DFT results

Within r²SCAN, TlAuF₂ (space group I4/mcm, tetragonal) is found to have a density of 9.44 g/cm³ and a cohesive energy of 3.08 eV/atom.

Within r²SCAN, α-cesium chloride (space group Pm3̄m, cubic) is found to have an energy of formation of -2.25 eV per atom. In the lab, it shows a formation enthalpy of -442.8 kJ/mol (298 K).

Li₃ZnAlS₄ (space group P2₁, monoclinic) was studied in r2SCANh, where its net moment equals 0.00 μB per atom.

CuGaCl₄ (space group P4̄2c, tetragonal) was studied in HSE06, where its net moment equals 0.00 μB per atom.

Within r²SCAN, LuMg₂TaO₆ (space group R3, rhombohedral) is found to have an energy of formation of -3.25 eV per atom.

CsVMoO₆ (space group Imma, orthorhombic) was studied in r²SCAN, where its energy of formation equals -2.30 eV per atom.

Mn₃Fe₂VO₈ (space group R3m, rhombohedral) was studied in r2SCAN+U, where its energy of formation equals -1.99 eV per atom.

Within HSE06, LuSF (space group R-3m) is found to have a calculated band gap of 3.51 eV.